## Cu adatom (single) on Cu(111), top layer Cu_3Ta in composition
r2SCAN+rVV10 results
remark: not checked against measurements; the added element's arrangement is assumed
adatom migration barrier for hopping in the most favourable direction: 0.399 eV
exchange-mechanism migration barrier of the adatom at the surface: 0.433 eV

## Ru adatom (single) on Ru(0001), top layer Ru_3Ir in composition
r2SCAN+rVV10 results
remark: not checked against measurements; functionals disagree on its spin; the added element's arrangement is assumed
adatom migration barrier for hopping in the most favourable direction: 0.365 eV